compound & space group & theory & formation energy from the elements [eV/atom] \\
\hline
RbNbTe3 & Cmc21 & PET-OMat-S (machine-learned potential) & -0.61 \\